First-principles data

## K4Ag2InAlAs4 in C2/m
DFT-r2SCAN results
volume per atom: 26.3 Å³ per atom

## trigonal F3Nb2O3 in No. 164
r²SCAN+rVV10 results
volume per atom: 16.9 Å³ per atom

## cubic Cu6PdZn in No. 225
DFT-r2SCAN results
volume per atom: 12.2 Å³ per atom

## orthorhombic Ir2O4Sr in No. 62
DFT-r2SCAN results
volume per atom: 11.8 Å³ per atom

## monoclinic Cu2NbO6Ta in No. 5
r²SCAN+U results
volume per atom: 15.2 Å³ per atom

## trigonal MgO4Zn3 in No. 156
DFT-r2SCAN results
volume per atom: 11.8 Å³ per atom

## monoclinic Ca2NbO6Ti in No. 14
DFT-r2SCAN results
volume per atom: 11.7 Å³ per atom

## Na5C4S2 in Immm
DFT-r2SCAN results
volume per atom: 17.4 Å³ per atom

## orthorhombic AgHfO4Sc in No. 62
DFT-r2SCAN results
volume per atom: 12.4 Å³ per atom

## orthorhombic BiF16KO4Ta4 in No. 34
r²SCANh results
volume per atom: 16.6 Å³ per atom

## CdInGeAsSeBr2 in P3m1
r²SCANh results
volume per atom: 29.0 Å³ per atom

## Cu2AuVSe4 in P-42m
DFT-r2SCAN results
volume per atom: 23.4 Å³ per atom

## orthorhombic CuPtS3Sb in No. 19
r²SCAN+rVV10 results
volume per atom: 19.3 Å³ per atom

## rhombohedral Ag3In4NaS8 in No. 166
DFT-HSE06 results
volume per atom: 20.1 Å³ per atom

## trigonal Al14Ge2La6Sb19Sn18 in No. 164
DFT-r2SCAN results
volume per atom: 31.9 Å³ per atom

## monoclinic BaBrK2Se3Y in No. 11
DFT-r2SCAN results
volume per atom: 32.5 Å³ per atom

## monoclinic Mg10N in No. 12
DFT-r2SCAN results
volume per atom: 20.4 Å³ per atom

## rhombohedral Al3Ga2 in No. 166
revTPSS results
volume per atom: 16.4 Å³ per atom

## Ca2Zr2N3 in R-3m
optB86b-vdW results
volume per atom: 15.5 Å³ per atom

## trigonal Ni4O9Ta2 in No. 165
DFT-r2SCAN results
volume per atom: 10.5 Å³ per atom

## tetragonal As2Be4Te in No. 119
DFT-r2SCAN results
volume per atom: 16.9 Å³ per atom

## hexagonal C3ReW2 in No. 194
DFT-r2SCAN results
volume per atom: 10.3 Å³ per atom

## Ge4Te3Se in R3m
r²SCAN+rVV10 results
volume per atom: 27.2 Å³ per atom

## trigonal AlAs3CdSi in No. 144
DFT-r2SCAN results
volume per atom: 23.6 Å³ per atom